* non-crystalline Nb2O5, reaction Nb-O + HBr → Nb-Br + H-O of one molecule with one Nb-O bond, at one typical 2.01 Å bond of the attacked NbO5 unit, leaving O shared by 2 Nb with a bond angle of 141°, product-state values: r²SCAN+rVV10 (remark: a learned potential made the glass; other bonds change too; the molecule splits at another bond first; the attacked bond doesn't fully break) Nb–O distance (attacked atom to leaving atom) 2.39 angstrom, Nb(attacked)–Br(molecule) distance 2.81 angstrom, interatomic distance between the reacting molecule's Br and the migrating H 4.83 angstrom, r(leaving O···transferred H) 0.97 angstrom
* SiH3CH3* → CH3* + SiH3* step on a mixed Ru/Si-terminated CsCl-type RuSi(110) slab carrying 14.4 extra Si atoms per nm², surface cell area 0.97 nm²: optB88-vdW//rev-vdW-DF2 (remark: the same calculation in rev-vdW-DF2 missed its lab check on clean surfaces' barriers; the surface itself rearranges; the layer rearranges into a higher form than its reference, and a lower one may exist) reverse activation barrier from the separately adsorbed products 2.62 eV
* amorphous mixed oxide of indium, gallium and zinc in the atomic proportions 1:4:1, Ga atom (bonded to 4 O; 3.60 Å from the defect) at an O vacancy (charge 0; the missing O was bonded to 3 Ga; nearest metals Ga at 1.4 Å, Ga at 1.7 Å, Ga at 2.4 Å, Ga at 3.5 Å and In at 3.6 Å): r2SCAN (remark: not checked against measurements; a learned potential made the glass; with the core hole its sign may differ) ΔEB(Ga 1s, initial state) with respect to the pristine-film Ga average -0.07 eV, initial-state ΔBE(Ga 1s) vs. the same atom without the defect -0.14 eV
* SiCl4 adsorption on NiSi(111) terminated by both Ni and Si, bearing 1.9 preadsorbed ethylcyclopentadienyl ligands per nm², surface cell area 1.54 nm²: RPBE//rev-vdW-DF2 (remark: the same calculation in rev-vdW-DF2 missed its lab check on clean surfaces) Ead (negative = bound) 0.20 eV
* amorphous SiOCN with 11% H (modelled as Si40O40N18C10H14), reaction Si-O + CH3OH → Si-OCH3 + H-O of one molecule with one Si-O bond, at one 1.64 Å bond picked as typical, with the attacked Si bonded to 2 O and 2 C, and the leaving O to 2 Si at an angle of 120° to the bond: r²SCAN+rVV10 (remark: not checked against measurements; the glass is a bond-switching model) energy of the molecular precursor state relative to the gas-phase molecule plus the empty glass -0.78 eV
* H at an interstitial site in amorphous In-Si oxide (In:Si = 14:1 at. ratio), structure 1, 152 atoms per cell, EF = EC, μ = ½E(H2): HSE06 (relaxed in HSE06) (remark: a learned potential made the glass; the activation energy is too high, to judge by measurements on In-Ga-Zn oxides) sum of the lowest formation energy and the long-range migration barrier, charge +1 -0.15 eV
* insertion ScCl3(g) + GeH2(g) → Sc(GeH2Cl)Cl2(g): ωB97X-D3(BJ) (remark: the bond is only partly broken in the product) ΔrS(298 K, 1 bar) -148.8 J/(mol K), ΣZPE(products) − ΣZPE(reactants) 12.8 kJ/mol
* Cu [Fm-3m], step along [010] on the (100) surface, unreconstructed, one layer high: LDA on rescaled PBEsol geometries (remark: not checked against measurements; not resolved from the numerical error) inverse-square step repulsion constant A (A/w² contribution to the step energy per length at separation w) 91 meV Å
* β-phase ZrF4(100) with a single added ZrF4 unit, reaction Zr(OCH3)3* + F* + CH3OH(g) → Zr(OCH3)4* + HF(g) at the added Zr atom (originally bonded to 6 F), 1.54 nm² surface cell: r²SCAN+rVV10 (remark: not checked against measurements) reaction energy of the ligand uptake step 0.29 eV
* indium gallium oxide (amorphous, 1 In per 5 Ga), Ga atom (bonded to 4 O at 1.84 to 1.88 Å) (the lower in coupling of 2 such), non-defective cell, melt-quench realization 8: LAK on r²SCAN geometries (remark: such values missed their lab check; a learned potential made the glass) ⁷¹Ga quadrupolar coupling constant C_Q -15.8 MHz
* oxygen interstitial in a-Ga2O3, site where the defect resides as a peroxide in charge state 0, first O coordinated by Ga (2.14, 2.16 Å), second O by Ga (1.84 Å): HSE06 (relaxed in HSE06) (remark: a learned potential made the glass; not checked against measurements, and a related check on crystals missed; one site in one model; a lower form of another sort isn't counted) effective two-electron correlation energy (U_eff) -1.18 eV
* InAl3P4 [P-43m], Co on Al's site, an ordered alloy: DD-RSH-CAM (remark: a charge may not be stable; this method missed its lab check) highest stable charge state 1 e
* TiSi(210) slab with one Sb atom substituted at the Si site 0.7 Å below its Si/Ti-terminated surface, axes b < c < a: rev-vdW-DF2 perpendicular height of antimony measured from the outermost atoms of the clean surface -0.08 angstrom, Sb off-centering distance 0.60 angstrom, distance from the antimony atom to its nearest silicon neighbor 2.56 angstrom, distance from the antimony atom to its nearest titanium neighbor 2.59 angstrom, net Bader charge of Sb -0.86 e, maximum host-atom displacement 0.19 angstrom
* monoclinic ZrO2 [P21/c], Ta migration by the interstitial mechanism, path: the lowest for long-range travel along one line, charge +2: HSE06 (remark: a rival form or path lies close; the supercell may bias an open shell's anisotropy; not checked against measurements) rate of change of the diffusion barrier with equibiaxial tensile strain in the (001) plane -96 meV/%, dE_m/dε (uniaxial stress ∥ [100], tensile ε > 0) 17 meV/%
* inward diffusion of B at the Si-terminated ZrSi2(021) surface, axes c < a < b, 1.6 B atoms/nm², from its most stable site up to 2.58 Å deep to that 2.58 to 5.16 Å deep: r²SCAN+rVV10 + harmonic transition-state theory on rescaled rev-vdW-DF2 geometries and vibrations (remark: not checked against measurements; metastable, as a structure with a displaced host atom lies lower; the saddle leads to a state with a displaced host atom) log₁₀[k(200 °C)/s⁻¹] -1.8, log₁₀[k(300 °C)/s⁻¹] 0.8, log₁₀[k(400 °C)/s⁻¹] 2.6
* W [No. 223], interstitial bromine, most favorable position, Br 5-fold coordinated by W, with respect to Br in gaseous Br2: r²SCAN+rVV10 on rescaled r²SCAN geometries (remark: not checked against measurements) energy of solution ΔE_sol (ZPE not included) 9.07 eV, solution energy including r2SCAN zero-point energy 9.12 eV